DFT results

With DFT-PBEsol, we obtain for a (110)-oriented film of YAuAgIn (thickness ~10 Å, Cd replacing the outermost Ag atoms) a mean distance to the closest neighbouring atom of 2.911 Å, a thickness d from the bottommost to the topmost atom of 8.726 Å and a distance from a substituted site to the nearest host atom in the film of 2.937 Å.

With MVS, we obtain for V(Sb)× in Pd7InSb2 (space group I4/mmm, tetragonal) (30-atom host supercell) a density of states N(E) averaged over approximately EF ± 0.4 eV of 0.381 states/eV per atom.

With PET-MAD-S 1.6+D3(BJ) (machine-learned potential), we obtain for ThIrBi (space group F-43m) a heat of formation of -0.82 eV/atom.

Calculations on Zr(Au)× (next to 5 Au, 1 Sc and 4 Zr) in ScZr2Au6 (space group C2/m, monoclinic) (supercell size: 27 atoms, reference: pure elements) with PET-OMAD-S (machine-learned potential) yield a defect formation enthalpy ΔHf of 1.17 eV.

With HSEsol, we obtain for the (001) surface plane of strontium monofluorophosphate (SrPO3F) (space group P21/c, monoclinic) (d_slab = 6.9 Å) an electron affinity of 1.42 eV.

Calculations on pentaniobium trisilicide (Nb5Si3) (space group I4/mcm, tetragonal) with DFT-r2SCAN yield a density of states N(E) averaged over approximately EF ± 0.4 eV of 0.394 states/eV per atom.

Calculations on a neutral Br interstitial in PbBrI (space group R-3m) (24-atom cell) with HSE06+D3(BJ) yield a calculated maximum gap around the Fermi energy of 3.003 eV, a calculated electronic gap between occupied and empty levels of 0.000 eV, a total magnetic moment per cell of 1 Bohr magnetons and a largest on-site spin moment of 0.271 Bohr magnetons.

Calculations on Ga(Co) (site 2 of 2) in alpha-dicobalt silicide (1-in-16 replacement) with DFT-PBEsol yield a lattice parameter along the a axis of 4.872 Å, a lattice constant b of 3.662 Å, a unit-cell edge length c of 7.049 Å, an average nearest-neighbor distance at the 13-coordinate dopant site of 2.543 Å and a change in cell volume per atom of 2.226 %.

With DFT-HSE06, we obtain for V(Au)× in Y2Ir3AuSi4 (space group C222, orthorhombic) (40-atom host supercell) a density of states N(E) averaged over approximately EF ± 0.4 eV of 0.400 states/eV per atom.

Calculations on the (100) surface plane of MgHg2Zn2Te5 (space group Imm2, orthorhombic) (d_slab = 4.4 Å) with DFT-r2SCAN yield an ionisation energy of 5.27 eV.

With DFT-HSE06, we obtain for Zr(Hf) in ScHf2Co4Si4 (space group C2/m, monoclinic) (1-in-6 replacement) a substitutional energy of -0.05 eV.

With DFT-r2SCAN, we obtain for Fe2IrAl3 (space group P4/mmm, tetragonal) a mean atomic volume of 12.2 Å³ per atom.

With HSE12s, we obtain for F(O) (site 2 of 2) in SrNi4O8 (space group R-3m, rhombohedral) (1-in-16 replacement) a total magnetic moment per cell of 5 Bohr magnetons and a largest on-site spin moment of 1.803 Bohr magnetons.

Calculations on ordered Hf0.2Ti0.8C (space group C2/m, monoclinic) with DFT-r2SCAN yield a mean atomic volume of 10.6 Å³ per atom.

Calculations on Cl(O) (site 1 of 3) in ruthenium(IV) oxide (RuO2) (space group C2/m, monoclinic) (1-in-24 replacement) with r²SCAN+rVV10 yield a density of states N(E) averaged over approximately EF ± 0.4 eV of 0.555 states/eV per atom.

Calculations on the (110) surface of Nb5W3 (space group P4/mmm) (6.8 Å film) with DFT-PBEsol yield a density of states N(E) averaged over approximately EF ± 0.2 eV of 1.053 states/eV per atom.

Calculations on Mg2CoRhSi (space group Pmc21, orthorhombic) with DFT-HSE06 yield a calculated bandgap energy of 0.00 eV.

Calculations on Zn(Co) (site 4 of 4) in Co2AgCu2 (space group P3m1, trigonal) (25% Zn doping) with vdW-DF-cx yield a density of states N(E) averaged over approximately EF ± 0.4 eV of 0.601 states/eV per atom, a spin polarisation in the vicinity of the Fermi level of -36.50 %, a total magnetic moment per cell of 4.575 Bohr magnetons and a largest on-site spin moment of 1.548 Bohr magnetons.

With MS-PBEl, we obtain for the (11-20) surface plane of LaRhCuZn (space group R3m, rhombohedral) (d_slab = 8.5 Å) a work function of 3.34 eV.

With DFT-HSE06, we obtain for Y substituting for Ca in Ca2MgPd3Sb4 (space group P-4m2) (1 in 8) a substitutional energy of -0.36 eV.

Calculations on the (100) surface plane of HfNiGe (space group Pnma, orthorhombic) (d_slab = 12.9 Å) with DFT-r2SCAN yield a calculated bandgap energy of 0.00 eV.

With DFT-PBEsol, we obtain for the (010) surface plane of CaPtSi (space group P21/c, monoclinic) (d_slab = 8.6 Å) a γ_surf of 1.20 J/m².

With DFT-PBEsol, we obtain for Al(Co) (next to 6 Co, 2 Ni and 4 Ru) in RuCo2Ni (space group Pmm2, orthorhombic) (1-in-16 replacement) a lattice parameter along the a axis of 2.516 Å, a lattice constant b of 4.069 Å, a unit-cell edge length c of 4.410 Å, an average nearest-neighbor distance at the 12-coordinate dopant site of 2.549 Å and a change in cell volume per atom of 0.791 %.

Calculations on a neutral Zr-on-Ti antisite in Zr2TiMoC4 (space group C2/m) (32-atom cell, from the pure elements) with PET-OMat-S (machine-learned potential) yield a defect formation enthalpy ΔHf of 0.14 eV.

With DFT-PBEsol, we obtain for FeRh2Al3 (space group P4/mmm) a lattice parameter along the a axis of 2.924 Å, a unit-cell edge length c of 8.803 Å, a density of 7.561 g/cc, a mean distance to the closest neighbouring atom of 2.510 Å and a minimum interatomic distance of 2.466 Å.

With optB88-vdW, we obtain for Ta5Ru6Pt (space group Immm, orthorhombic) a density of states N(E) averaged over approximately EF ± 0.4 eV of 0.632 states/eV per atom.

With DFT-PBEsol, we obtain for Hf3Ni2Si4 (space group C2/m, monoclinic) a heat of formation of -0.85 eV/atom.

Calculations on the (101) surface plane of Ba3Ti2O6 (space group I4/mmm, tetragonal) (d_slab = 3.9 Å) with DFT-r2SCAN yield a work function of 2.45 eV.

With TASK, we obtain for the (110) surface plane of HfNH (space group F-43m, cubic) (d_slab = 7.0 Å) an ionisation energy of 4.28 eV.

With BLYP, we obtain for niobium tetratelluride (NbTe4) (space group C2/c, monoclinic) a calculated electronic gap between occupied and empty levels of 0.000 eV.

Calculations on vanadyl difluoride (VOF2) (space group Cc, monoclinic) with DFT-PBEsol yield a largest on-site spin moment of 0.772 Bohr magnetons.

With DFT-HSE06, we obtain for V(Zn)× (next to 2 Ni and 9 Zn) in NiZn6 (space group Cmcm, orthorhombic) (supercell size: 28 atoms, chemical potential limit: Ni-rich) (remark: doubtful: it includes the strain energy of another functional's geometry) a defect formation enthalpy ΔHf of 0.72 eV.